Computed values

When AuInCr4S8 [F-43m] is calculated with LAK, the highest spin magnetic moment among all atomic sites is 3.072 μB.
When V3CaO8(1 1 0) surface [C2/m] (9.3 Å film) is calculated with vdW-DF2, the highest spin magnetic moment among all atomic sites is 0.802 μB.
We ran r2SCAN meta-GGA on Hg substituting for Cd in PrNi4Cd [F-43m] (1 in 4) and found that its highest spin magnetic moment among all atomic sites is 1.875 μB.
We ran BEEF-vdW on ZrCuI6 [C2] and found that its highest spin magnetic moment among all atomic sites is 0.285 μB.
We ran HSE06 hybrid DFT on CoIrLaO6(11-20) surface [P312] (10.1 Å film) (remark: doubtful) and found that its highest spin magnetic moment among all atomic sites is 2.183 μB.
We ran r2SCAN meta-GGA on ReAgKBr6 [P312] and found that its highest spin magnetic moment among all atomic sites is 2.481 μB.
When FeNaO6I(11-20) surface [P312] (5.0 Å film) is calculated with r2SCAN+rVV10, the highest spin magnetic moment among all atomic sites is 2.819 μB.
We ran RS-DDH on a neutral Fr interstitial in FrAt [Pm-3m] (32-atom cell) and found that its highest spin magnetic moment among all atomic sites is 0.008 μB.
We ran DFT (PBEsol) on the (100) surface of UPb2 [Cmmm] (6.7 Å film) (remark: doubtful: the result may have an error that comes from the set-up or the analysis) and found that its highest spin magnetic moment among all atomic sites is 1.468 μB.
We ran HSE06 hybrid DFT on the (10-10) surface of rubidium nickel tribromide (RbNiBr3) [P63/mmc] (18.8 Å film) (remark: not the ground state) and found that its highest spin magnetic moment among all atomic sites is 1.647 μB.
When substitutional Mo on the Fe site (next to 2 Fe and 6 Si) in diiron silicide (Fe2Si) [P-3m1] (1 in 24) is calculated with r2SCAN meta-GGA, the highest spin magnetic moment among all atomic sites is 2.765 μB.
We ran r2SCAN meta-GGA on PuCs2O2Br4 [C2/m] and found that its highest spin magnetic moment among all atomic sites is 2.316 μB.
We ran r2SCAN+rVV10 on Mn2InBiO6 [R3] and found that its highest spin magnetic moment among all atomic sites is 3.961 μB.
We ran DFT (PBEsol) on CoRuZrSc(1 1 0) surface [P4mm] (6.7 Å film) (remark: doubtful) and found that its highest spin magnetic moment among all atomic sites is 0.000 μB.
When beta-ferrous sulphate is calculated with r2SCAN meta-GGA, the highest spin magnetic moment among all atomic sites is 3.526 μB. When FeSO4 (orthorhombic, Cmcm) is measured, the ordered moment is 4.1 μB (for Fe, 4.2 K).
We ran r2SCAN meta-GGA on a neutral interstitial O atom in Au14MnMg [P4/mmm] (32-atom cell) (remark: doubtful: the result may have an error that comes from the set-up or the analysis) and found that its highest spin magnetic moment among all atomic sites is 4.374 μB.
When Ni2GeO4 [I41/amd] is calculated with r2SCAN meta-GGA, the highest spin magnetic moment among all atomic sites is 1.658 μB. When Ni2GeO4 (cubic, Fd-3m) is measured, the ordered moment is 2.2 μB (for Ni, 4.2 K).
We ran r2SCAN meta-GGA on substitutional N on the O site (next to 2 Ca and 4 Sr) in ordered Sr0.5Ca0.5O [P4/mmm] (1 in 16) (remark: doubtful) and found that its highest spin magnetic moment among all atomic sites is 0.816 μB.
When RuTiSr2O6 [Fm-3m] is calculated with HSE06 hybrid DFT, the highest spin magnetic moment among all atomic sites is 1.512 μB.
When HfTi3Br10I2 [Cm] is calculated with HSE06+D3(BJ) (remark: doubtful), the highest spin magnetic moment among all atomic sites is 1.411 μB.
When MnK2I5Cl [I4mm] is calculated with DFT (PBEsol), the highest spin magnetic moment among all atomic sites is 3.146 μB.
When a neutral missing Mo atom (site 1 of 2) in VMo2WTe8 [P3m1] (36-atom cell) is calculated with BEEF-vdW, the highest spin magnetic moment among all atomic sites is 1.003 μB.
When Ni substituting for Ga (site 1 of 3) in monoclinic GaTe [C2/m] (1 in 18) is calculated with DSH, the highest spin magnetic moment among all atomic sites is 1.672 μB.
We ran AK13 on the neutral K self-interstitial in dipotassium diselenide (KSe) [P-62m] (36-atom cell) and found that its highest spin magnetic moment among all atomic sites is 0.048 μB.
When SbVO4 [I41md] is calculated with r2SCAN+D3(BJ)-ATM, the highest spin magnetic moment among all atomic sites is 1.620 μB.
We ran r2SCAN meta-GGA on the (11-20) surface of BaV2F6 [P-31m] (11.0 Å film) (remark: not the ground state) and found that its highest spin magnetic moment among all atomic sites is 2.427 μB.
We ran rVV10 on OsKOCl4 [C2/m] (remark: doubtful) and found that its highest spin magnetic moment among all atomic sites is 0.402 μB.
When ordered Na0.5Li0.5MnCl3 [R3] is calculated with DD-RSH-CAM, the highest spin magnetic moment among all atomic sites is 4.689 μB.
We ran Hartree-Fock on substitutional Cd on the Al site (site 2 of 2) in Al2InN3 [R3] (1 in 8) and found that its highest spin magnetic moment among all atomic sites is 0.371 μB.
When VCsS2O8 [P-3] is calculated with r2SCAN+D3(BJ), the highest spin magnetic moment among all atomic sites is 1.673 μB.
When 1T-VS2 [P-3m1] is calculated with HSE06+D3(BJ), the highest spin magnetic moment among all atomic sites is 1.159 μB.
We ran r2SCAN meta-GGA on CeLi3Sb2(10-10) surface [P-3m1] (3.9 Å film) and found that its highest spin magnetic moment among all atomic sites is 1.035 μB.